Calculated properties

* WMoS2Se2, nanosheet, uniaxial Δa/a_0 = +3.2% at fixed transverse dimensions, with a the shortest lattice vector: PBE mean nearest-neighbour (NN) spacing 2.461 angstrom, vertical height h between the lowest and highest atoms 3.344 angstrom, min. S–1NN distance 2.414 angstrom, largest S–ligand distance in the first coordination shell 2.441 angstrom
* InScAl2O6 (P21/c, No. 14), (001) biaxial strain, ε_∥ = +1%, ε_⊥ = 0: PBE mean nearest-neighbour (NN) spacing 1.856 angstrom, min. O–1NN distance 1.785 angstrom, largest O–ligand distance in the first coordination shell 1.857 angstrom